DFT results

Q: What does r2SCAN give for an aluminum dopant on an yttrium site (Al_Y) in cubic yttrium oxide in #206 (charge state 0, C2 symmetry)?
A: The mean distance from Al to 4 O neighbours (for the defect's Al) is 1.871 Å and the net spin moment is 0 μB.

Task: estimate the RPBE at r²SCAN's lattice result for an aluminum dopant on a lanthanum site (Al_La) in A-type lanthanum oxide (charge state -1, Cs symmetry, close to C3v).
Answer: mean distance from Al to 4 O neighbours (for the defect's Al) 1.808 Å